| Crystal | Symmetry | System | Method | Remark | Result |
|---|---|---|---|---|---|
| intermetallic Ta2Ru2RhCo3 | No. 12 | - | HSE06 | - | density of states within about 0.2 eV of the Fermi energy 0.501 states/eV per atom; shear modulus (VRH average) 154.3 GPa; aggregate Young's modulus Y (VRH) 392.5 GPa; Poisson's ratio (Hill) 0.272; speed of sound (longitudinal, polycrystalline) 6.064 km/s; polycrystalline transverse sound velocity 3.395 km/s |
| Cd3 Ge1 N1 | No. 221 | - | r2SCAN | without LO-TO splitting | highest-frequency Γ mode without LO–TO splitting 393 1/cm |
| MoPt5 | P-62m | - | r²SCAN+SOC | - | ΔE_f -0.16 eV/atom |
| cadmium thorium fluoride CdThF6 | No. 225 | - | HISS | - | calculated E_g (direct) 9.212 eV; reciprocal of the direction-averaged inverse hole effective mass 0.913 m_e; shear modulus (VRH average) 20.66 GPa; aggregate Young's modulus Y (VRH) 56.08 GPa; elastic modulus C11 150.4 GPa; elastic modulus C12 23.07 GPa |
| strontium bromide SrBr3 | No. 2 | - | PBEsol | - | lowest ω_opt(Γ) (< 0 if imaginary) 48.07 1/cm; average high-frequency dielectric constant 4.419; mean long-wavelength refractive index 2.102 |
| intermetallic Hf2IrPd | No. 225 | on the lattice of Hf2MnPd | r2SCAN | - | lowest ω_opt(Γ) (< 0 if imaginary) 84.78 1/cm |
| Pt3Ni2Cu | P4/mmm | - | PBEsol | - | total magnetic moment per atom 0.36 μB/atom |
| niobium rhenium molybdenum selenide NbReMo2Se8 | No. 25 | +3% biaxial strain in the (010) plane | rev-vdW-DF2 | - | density of states within about 0.4 eV of the Fermi energy 0.440 states/eV per atom |
| V2MoCr | Fm-3m | - | r2SCAN | - | cell length a 5.966 Å; density 7.816 g/cm³; nearest-neighbor distance averaged over all atoms 2.583 Å |
| Cl2 F2 K1 Ni1 | No. 123 | - | PBEsol | - | ΔE_f -1.48 eV/atom |
| Pd2AgSn | Fm-3m | - | v2-sregTM | - | density of states within about 0.2 eV of the Fermi energy 0.384 states/eV per atom; mean magnitude of the group velocity on the Fermi surface 9.409 10⁵ m/s |
| intermetallic W2Ru3Ag3 | No. 38 | on the lattice of W2Ru3Ir3 | r2SCAN | - | calculated energy gap 0.00 eV |